Simulation summary

DFT-LDA predicts that HfTaN [Pmn2₁] (Pmn21 ordered phase, 42% dissimilar pairs) (remark: doubtful: it includes the strain energy of another functional's geometry) has an energy relative to the Pm order with 50% unlike pairs of 4.561 meV/atom.
DFT-LDA predicts that Sn4S5Se3 [Pm] (Pm order with 33% unlike pairs) (remark: doubtful: it includes the strain energy of another functional's geometry) has an energy relative to the Pm order with 50% unlike pairs of 2.562 meV/atom.